Simulation summary

compound	space group	case	theory	remark	result
single substitutional Ni impurity in the surface plane of Mo(110)	-	-	rev-vdW-DF2	-	signed vertical distance of Ni above the clean slab's top atoms -0.18 Å; Ni displacement from the ideal lattice site 0.18 Å; nearest Ni–Mo separation 2.55 Å; net charge on nickel (Bader partitioning) -0.49 e; maximum displacement of the host atoms 0.05 Å
amorphous InGaZnO4 of low density (5.24 g/cm³)	-	Ga atom (bonded to 4 O; 3.74 Å from the defect) at an O vacancy holding two H (charge 0; as two H on metals; the missing O was bonded to 2 Ga and 1 Zn; nearest metals Ga at 1.9 Å, Zn at 2.1 Å, Ga at 2.2 Å, In at 3.4 Å and Ga at 3.7 Å)	LAK on r2SCAN geometries	such values missed their lab check; a learned potential made the glass; the sign means little, as η is near 1	gallium-71 quadrupolar coupling C_Q 15.3 MHz
Si–Co pair (neutral atoms, isolated)	-	lowest electronic state found, spin-unrestricted	scalar-relativistic r2SCAN	spin-contaminated, so the true ground state's may differ	number of excess majority-spin electrons at a distance of 1.8 Å 1; number of excess majority-spin electrons at a distance of 2 Å 1
the gas-phase ion-pair formation e⁻ + SiMe(NH2) → SiMe⁺ + NH2⁻ + e⁻	-	-	B2GP-PLYP-D3(BJ)//ωB97X-D3(BJ)	not checked against measurements	reaction threshold energy from thermochemistry at 0 K 10.77 eV
N on O's site in amorphous In-Zn oxide (In:Zn = 1:2)	-	at an O site originally bonded to In at 2.11 Å, In at 2.13 Å, In at 2.26 Å, In at 2.32 Å	HSE06 (relaxed in HSE06)	a learned potential made the glass; not checked against measurements, and a related check on crystals missed; one site in one model; includes a lasting rearrangement of the glass	trap depth E$_{c}$ − E$_{t}$ (+/0) 0.03 eV; trap level E$_{t}$ − E$_{v}$ (+/−) 1.51 eV; trap level E$_{t}$ − E$_{v}$ (+/0) 2.10 eV
the gas-phase ligand exchange TaI5 + Si2H6 → TaHI4 + SiH3SiH2I	-	-	PW6B95-D3(BJ)//ωB97X-D3(BJ)	not checked against measurements	ΔH of reaction at 298 K 25.9 kJ mol⁻¹
gaseous AlBr3(NHMe2)⁻	-	doublet, anion of: tribromo(dimethylamine)aluminium	ωB97X-D3(BJ)	-	maximum Hirshfeld N$_{α}$ − N$_{β}$ on one Br atom 0.14; Hirshfeld spin population on the dimethylamine ligand 0.03
SnPd$_{5}$Si	P4/mmm	r2SCAN structure	LAK	-	Sharvin conductance per unit area through the (001) plane 0.296 ×10¹⁵ S/m²; Sharvin conductance per unit area through the (100) plane 0.275 ×10¹⁵ S/m²; Sharvin conductance per unit area through the (110) plane 0.288 ×10¹⁵ S/m²; Sharvin conductance per unit area through the (101) plane 0.280 ×10¹⁵ S/m²; Sharvin conductance per unit area through the (111) plane 0.282 ×10¹⁵ S/m²
gas-phase negative ion formation via e⁻ + CHI$_{3}$ → CI$_{3}$⁻ + H	-	-	r2SCAN-D4//ωB97X-D3(BJ)	not checked against measurements	reaction threshold energy from thermochemistry at 0 K 1.22 eV
monoclinic HfO$_{2}$(-111) chlorinated to 2.3 Cl/nm² at terminal sites and 6.9 Cl/nm² at bridging sites	-	MoOCl4 adsorbed, 1.31 nm² cell, gas at 10 Pa	transition-state theory on HSE06-D3(BJ)//r2SCAN+rVV10	not checked against measurements; includes the strain of a crowded layer	log10 θ$_{eq}$ of the intact molecule at 250 °C, neglecting reactions -5.6
elementary step cyclo[CH(SiI$_{2}$)CHCHCHCH]* → C5H5* + SiI$_{2}$* on TiSi(210) (Si termination, cell axes b < c < a)	-	-	harmonic transition-state theory on r2SCAN+rVV10//rev-vdW-DF2	the same calculation in rev-vdW-DF2 missed its lab check on barriers; close to its periodic image, so may depend on the cell's size; the saddle is mainly another motion than the bond's breaking; further bonds break past the saddle	log10(k$_{f}$/s⁻¹) at 200 °C 9.6; log10(k$_{f}$/s⁻¹) at 300 °C 10.2; log10(k$_{f}$/s⁻¹) at 400 °C 10.6
SiHOCH$_{3}$(ads) → SiOCH$_{3}$(ads) + H(ads) on Si-terminated TaSi$_{2}$(10-12)	-	-	harmonic transition-state theory on r2SCAN+rVV10//rev-vdW-DF2	the same calculation in rev-vdW-DF2 missed its lab check on barriers	log10 of the reverse reaction rate per site in s⁻¹ at unit coverages and 300 °C 10.4
hydroxylated α-cristobalite SiO$_{2}$(101) (single silanols, 4.9 OH/nm²)	-	C atom (in C9H22N3, which has no bond to the surface; bonded to 3 N) of reacted N,N'-diisopropyl-N'',N''-dimethylguanidine (turned into C9H22N3 (with H from the slab, with no bond to the surface)), coverage 0.61 per nm²	HSE06 ΔSCF on r2SCAN+rVV10 geometries	not checked against measurements; other products may be lower	core-level C 1s binding-energy shift (relative to C bonded to 3 N in gaseous Hguan) 1.96 eV
H-passivated Si(001)-(2×1) with one C atom immediately below the reaction site	-	reaction Ge2H6(g) + H* → GeH3* + GeH4(g) (exchange with a surface group; the molecule's Ge atom gives one of its own H atoms to the leaving group, and takes the surface's) at a surface Si atom, 2.36 nm² cell	transition-state theory on ωB97M-V//r2SCAN+rVV10	not checked against measurements	lg(r/s⁻¹) per free surface site, gas → TS, 1 Torr, 400 °C -6.9; lg(r/s⁻¹) per free surface site, gas → TS, 1 Torr, 600 °C -4.5; lg(r/s⁻¹) per free surface site, gas → TS, 1 Torr, 800 °C -3.0; lg(r/s⁻¹) per free surface site, gas → TS, 1 Torr, 1000 °C -1.9; log10 k$_{ads}$→TS (k in s⁻¹) at 400 °C 0.9; log10 k$_{ads}$→TS (k in s⁻¹) at 600 °C 3.8
ZrHF$_{2}$ + H⁺ + 2e⁻ channel in the electron ionization of gas-phase ZrH$_{2}$F$_{2}$	-	-	ωB97M-V//ωB97X-D3(BJ)	not checked against measurements	reaction threshold energy from thermochemistry at 0 K 16.60 eV
the reaction cyclo[C(CH2CH3)(SiI)CHCHCHCH]* → (EtCp)* + SiI* on Si-terminated IrSi(011) (axes b < a < c)	-	-	harmonic transition-state theory on optB88-vdW//rev-vdW-DF2	the same calculation in rev-vdW-DF2 missed its lab check on barriers	log10(k$_{f}$/s⁻¹) at 200 °C 2.0; log10(k$_{f}$/s⁻¹) at 300 °C 3.9; log10(k$_{f}$/s⁻¹) at 400 °C 5.3